{"formula": "SrGaTaO5(0 1 0) surface", "sg": "#15", "case": "9.2 Å thin film", "xc": "HSE06 hybrid DFT", "calculated VBM–CBM gap [eV]": 2.9}
{"formula": "IrRh2Pt(11-20) surface", "sg": "#166", "case": "8.1 Å thin film", "xc": "DFT (PBEsol)", "specific surface energy [J m-2]": 2.8}
{"formula": "ordered MoSe1.5Te0.5", "sg": "#6", "case": "free-standing 2D crystal, 2 layers thick", "xc": "r²SCAN+D3(BJ)", "mean nearest-neighbor separation [angstrom]": 2.565, "thickness t measured between outermost atomic centres [angstrom]": 10.37, "mean interlayer d-spacing [angstrom]": 6.672}
{"formula": "Mn2ZrGe2(1 0 0) surface", "sg": "#139", "case": "5.6 Å thin film", "xc": "DFT-LDA", "WF [eV]": 4.3}
{"formula": "Hf3ZrIn3", "sg": "#176", "xc": "HISS", "density of states N(E) averaged over approximately E_F ± 0.4 eV [states/eV per atom]": 0.448}
{"formula": "MnSn2", "sg": "#140", "case": "Ca dopant on a Mn site, with 25% calcium", "xc": "r2SCAN meta-GGA", "density of states N(E) averaged over approximately E_F ± 0.4 eV [states/eV per atom]": 0.521, "spin polarization near the Fermi level [%]": -21.34, "total spin magnetic moment of the cell [μ_B]": 8.238, "largest local spin magnetic moment μ_spin [μ_B]": 3.816}
{"formula": "MoCuAl2", "sg": "#65", "case": "neutral N interstitial, 32-atom supercell", "xc": "DFT (PBEsol)", "density of states N(E) averaged over approximately E_F ± 0.4 eV [states/eV per atom]": 0.379}
{"formula": "HfNiGe2", "sg": "#129", "case": "neutral Ge interstitial, 32-atom supercell", "xc": "r2SCAN meta-GGA", "density of states N(E) averaged over approximately E_F ± 0.4 eV [states/eV per atom]": 0.546}
{"formula": "Cu2ZnCdGa2S6", "sg": "P1", "xc": "r2SCAN meta-GGA", "shear sound speed (polycrystalline) [km/s]": 2.690, "θ_D from elastic constants [K]": 331.5}
{"formula": "FeCo2Ni2", "sg": "#160", "xc": "DFT (PBEsol)", "minimum optical phonon frequency ω_min at the Γ point (imaginary modes negative) [1/cm]": 75.75}
{"formula": "Ru2CoCuAl2(1 1 0) surface", "sg": "#123", "case": "8.2 Å thin film", "xc": "DFT (PBEsol)", "specific surface energy [J m-2]": 2.3}
{"formula": "Ta3TiV6Cu2", "sg": "#160", "xc": "HSE06 hybrid DFT", "density of states N(E) averaged over approximately E_F ± 0.4 eV [states/eV per atom]": 0.827, "mixing energy relative to Ti2V3Cu and Ta2V3Cu in the R-3m structure [meV per atom]": 3.798}